Calculated properties

Calculations on AuCuPdTi in I-4m2 with r2SCAN yield a perceptual lightness L* of 79, an a* value of 2, a colour coordinate b* of -2 and a C*ab of 2. Calculations on Ca2In3 in Fdd2 with r2SCAN yield a perceptual lightness L* of 85, an a* value of -1, a colour coordinate b* of 10 and a C*ab of 10. Calculations on AuSe2Sn in R-3m with r2SCAN+rVV10 yield a perceptual lightness L* of 60, an a* value of 2, a colour coordinate b* of 0.00 and a C*ab of 2. Calculations on AlPdYb in Pnma with r2SCAN yield a perceptual lightness L* of 82, an a* value of 0.00, a colour coordinate b* of 3 and a C*ab of 3. Calculations on NiCu3 in I4/mmm with r2SCAN yield a perceptual lightness L* of 84, an a* value of -1, a colour coordinate b* of 4 and a C*ab of 5. With r2SCAN, we obtain for Ag2Au4Sn in Cmmm a perceptual lightness L* of 89, an a* value of -1, a colour coordinate b* of 9 and a C*ab of 9. Calculations on Ca2YZn4Si4 in Immm with r2SCAN yield a perceptual lightness L* of 72, an a* value of 1, a colour coordinate b* of -4 and a C*ab of 4. With r2SCAN, we obtain for Ta5TiW2 in I4/mmm a perceptual lightness L* of 74, an a* value of 3, a colour coordinate b* of -1 and a C*ab of 4.